Calculated properties

Task: estimate the r²SCAN+rVV10 with HSE06 band edges result for Ni at an interstitial site in 2H-molybdenum(IV) selenide (remark: a lower state may be missing; less sure for a partly filled d or f shell).
Answer: (+/0) CTL above the VBM 0.21 eV and (+/0) CTL below the CBM 1.18 eV

Q: What does PBEsol ΔSCF on r²SCAN+rVV10 geometries give for a surface O atom (bonded to Si, and to Zr of the adsorbate; 0.3 Å below the adsorbate-free surface's top heavy atom) beside the adsorbed product of the step O-Zr(NMe2)3* + NH3 → O-Zr(NH2)(NMe2)2* + HNMe2 (earlier: Zr(NMe2)4 binds at O-H and loses NMe2 as HNMe2) on OH-terminated α-cristobalite SiO2(101) bearing 4.9 single Si–OH groups per square nanometer (coverage 0.61 per nm²) (remark: its lab check passed, but had no case like this; the product may have lower forms)?
A: The E_B(O 1s) (adsorbate-free surface E_vac = 0, calibrated to one experimental line) is 536.32 eV and the O 1s chemical shift referenced to the substrate's own O 1s line is -1.63 eV.

Q: What does optB88-vdW//rev-vdW-DF2 give for the CH3CH(C)NCHC + O → CH3C(C)NCHC + OH reaction with all species adsorbed on Ni(111) (remark: the same calculation in rev-vdW-DF2 missed its lab check)?
A: The activation energy E_a (reference: reactants adsorbed separately) is 0.94 eV.

Task: estimate the rev-vdW-DF2 result for NH2 adsorbed on W(110), with half a layer of O in threefold hollows (2×1) (coverage 0.88 per nm², intact).
Answer: shortest bond length between an N atom of the adsorbate and an W atom of the surface 2.13 Å

Q: What does r²SCAN+rVV10 give for the reaction Si-N + HF → Si-F + H-N of one molecule with one Si-N bond in amorphous Si3N4 (at one 1.66 Å bond picked for a low product, with the attacked Si bonded to 4 N, and the leaving N to 2 Si at an angle of 113° to the bond, in the product) (remark: a learned potential made the glass; the molecule splits at another bond first; the attacked bond doesn't fully break)?
A: The Bader atomic charge Q of the attacked silicon centre is 3.14 e, the net atomic charge of the leaving N from Bader analysis is -1.95 e, the AIM charge on the fluorine atom from the reactant molecule is -0.88 e and the partial charge (Bader) on the transferred H is 0.43 e.

Q: What does RPBE-D3//r²SCAN+rVV10 give for dicobalt hexacarbonyl tert-butylacetylene adsorbed on Si(111), with one H on each top Si atom (coverage 0.87 per nm², intact) (remark: not checked against measurements)?
A: The adsorbate binding energy E_b (more negative = stronger binding) is -0.66 eV.

Task: estimate the r²SCAN ΔSCF result for Al on N's site in wurtzite AlN in P63mc (charge -2, atom: Al with 5 Al at 2.22 to 2.76 Å, part of the defect) (remark: such values missed their lab check, which had only other elements).
Answer: Al 2p core-level shift relative to the perfect crystal -6.61 eV, Al 2p initial-state CLS vs. defect-free bulk -5.50 eV and ΔE_B(Al 2p) due to final-state effects (vs. the pristine host) -1.11 eV

Task: estimate the LAK on r²SCAN geometries result for an O atom (bonded to 3 In; 3.44 Å from the defect) at interstitial H (charge -1; as a hydroxyl; nearest metals Ga at 2.4 Å, In at 2.8 Å, In at 2.8 Å, Ga at 2.9 Å and Zn at 2.9 Å) in low-density amorphous InGaZnO4 (5.53 g/cm³) (remark: such values missed their lab check; a learned potential made the glass; it may ionize in a larger cell; metals trap two of the electrons, and in HSE06 such forms are almost never as stable as charge +1; includes a lasting rearrangement of the glass).
Answer: ¹⁷O quadrupole coupling C_Q (eQV_zz/h) 4.40 MHz

Q: What does r²SCAN+rVV10 give for an isolated slab with 6 metal-atom layers built from bulk ferroelectric Pca21 HfO2 in the (001) orientation (polar axis c, 1×2 cell, with 2 × (OH⁻ added on the positive face and H⁺ added on the negative face), doped with 1 N for O and 1 F for O per 52 Å² cell, dopants in the outermost cation layer at the polarization's positive face) (remark: not checked against measurements; includes a lasting rearrangement of the host)?
A: The mean number of cations bound to F is 2, the average F bond length is 2.120 Å, the average Bader charge on the fluorine atoms is -0.77 e, the mean number of cations bound to NH2 is 2, the mean bond length of NH2 is 2.25 Å and the mean Bader charge of NH2 is -0.60 e.

Q: What does ωB97M-V with measured sublimation enthalpies give for the reaction Ru(PF3)5(g) + 15/2 N2H4(g) → Ru(s) + 15/2 N2(g) + 5 PH3(g) + 15 HF(g) (remark: this method missed its lab check)?
A: The reaction enthalpy ΔH at T = 298 K is 3.89 eV.

Q: What does r²SCAN+rVV10 give for the etch reaction ZnO(s) + 2 Hacnac(g) → Zn(acnac)2(g) + H2O(g) (acnac = 4-iminopent-2-en-2-olate) of bulk ZnO crystal in P63mc?
A: The overall energy of reaction per atom etched is 0.48 eV.

Task: estimate the HSE06 result for substitutional Sn on the Zr site in baddeleyite (zirconium(IV) oxide) (charge +1, spin 1/2, about C1 symmetry, nucleus: O with 1 Sn at 2.17 Å and 2 Zr at 2.22 to 2.27 Å, with the most spin).
Answer: PAW-sphere p spin population of the atom 0.657 electrons

Task: estimate the r²SCAN+rVV10 result for an isolated slab with 10 metal-atom layers built from bulk ferroelectric Pca21 Hf0.5Zr0.5O2 in the (110) orientation (polar axis c, Hf and Zr in alternate planes, bare) (remark: not checked against measurements).
Answer: surface excess stress parallel to the cell edge of length 5.06 Å (positive values indicate tension) -2.57 N/m, surface stress perpendicular to the 5.06 Å cell edge (tensile positive) 0.75 N/m and surface shear stress magnitude along the 5.06 Å cell vector 0.02 N/m

Task: estimate the rev-vdW-DF2 result for a single tin atom adsorbed on a suspended GaS monolayer (remark: not checked against measurements).
Answer: binding energy of the free neutral atom to the sheet (positive if bound) 0.87 eV

Task: estimate the RPBE on r²SCAN+rVV10 geometries result for one Na atom on a free-standing 1H-WS2 sheet with an isolated W vacancy (remark: not checked against measurements; leaving the opening costs more).
Answer: energy barrier for passing through the monolayer from the landing site 1.24 eV

Q: What does r²SCAN on r²SCAN+rVV10 geometries give for a C atom (bonded to 3 H and C; one of 4 alike) of intact adsorbed Zr(NEtMe)4 on clean (100) surface of MgO (coverage 0.71 per nm²)?
A: The ground-state partial charge on C from Bader analysis is 0.02 e, the final-state partial charge on C from Bader analysis, including the charge of the core hole is -1.10 e, the Bader electrons gained by the adsorbate upon core-hole creation (overestimates the charge transfer) is 0.11 and the initial-state C 1s CLS range over like atoms (max − min) is 0.32 eV.

Task: estimate the RPBE//r²SCAN+rVV10 result for the reaction Si2H6(g) → Si2H5* + H* (dissociative adsorption) at two neighbouring rebonded atoms at a step's foot (bare Ge and bare Ge) on otherwise H-covered Si(001)-2×1 with rebonded SB steps (4.73 nm² cell) (remark: not checked against measurements).
Answer: adsorption energy of the reactant before it reacts (negative values mean binding) 0.08 eV and E(product) − E(separated reactants) -1.37 eV

Q: What does ωB97M(2)//PBE0-D3(BJ) give for the gas-phase reaction Pd(CO)2 → Pd(CO) + CO (remark: not checked against measurements)?
A: The ΔH_diss(298 K) of the bond is 141.2 kJ/mol.

Q: What does r2SCAN give for Ni diffusing interstitially in MoSi2 (moly disilicide) in I4/mmm, tetragonal?
A: The QTAIM charge of Ni in the ground-state configuration is -2.28 e, the μ(Ni) in the lowest-energy state is 0.0 μ_B, the defect-induced volume change upon relaxation, lowest-energy state is 16.0 Å3, the shortest Ni-Si distance in the lowest-energy state is 2.05 Å and the shortest Ni-Mo distance in the lowest-energy state is 2.59 Å.

Q: What does HSE06 on r²SCAN geometries give for a Zn atom (bonded to 4 O; 3.35 Å from the defect) at an O vacancy (charge +2; the missing O was bonded to 3 Ga; nearest metals Ga at 1.7 Å, Ga at 1.9 Å, Zn at 3.1 Å, Zn at 3.3 Å and Ga at 3.4 Å) in amorphous In-Ga-Zn oxide (In:Ga:Zn = 1:3:2) (remark: such values missed their lab check; a learned potential made the glass; includes a lasting rearrangement of the glass)?
A: The zinc-67 quadrupolar coupling C_Q is 21.5 MHz.

Task: estimate the HSE06 ΔSCF result for an O atom (bonded to 1 Ga at 1.80 Å and 2 Zn at 1.98 to 2.00 Å; 3.3 Å from the defect's centre; 1.2 Å into the amorphous InGaZnO4 from the interface) at an O vacancy with added N (charge +3; spin moment 2 μB; 2.7 Å into the amorphous InGaZnO4 from the interface) in a stack of Al2O3 on InGaZnO4 (both amorphous) (remark: atoms' shifts narrowly missed their lab check; one small model of the interface; the mean of any spin-split line; includes a wider rearrangement of the stack; atoms move off their sites).
Answer: ΔBE(O 1s) vs. the interior mean of defect-free amorphous InGaZnO4 1.13 eV

Task: estimate the r²SCAN+rVV10 result for wurtzite-type ZnO with lithium substituted on 4.17% and boron on 4.17% of the cation sites (stress-free, one quasi-random Zn44Li2B2O48 cell) (remark: not checked against measurements).
Answer: √(C_33^D/ρ) 6.53 km s⁻¹

Q: What does CCSD(T)//ωB97X-D3(BJ) give for the gas-phase reaction e + Rh(CO) → Rh⁺ + CO + 2e (remark: not checked against measurements; a large triples correction; an atom's spin-orbit lowering may be too small)?
A: The minimum energy thermochemically required for the reaction at 0 K is 9.57 eV.

Task: estimate the HSE06 result for Zr on Ga's site in zinc-blende GaAs in F-43m (charge +1) (remark: from a small supercell, whose images affect the defect strongly).
Answer: Zr–As distance to the 4 nearest As neighbors 2.59 Å and stretching force constant between zirconium and each of its 4 nearest arsenic atoms 8.4 eV/Å²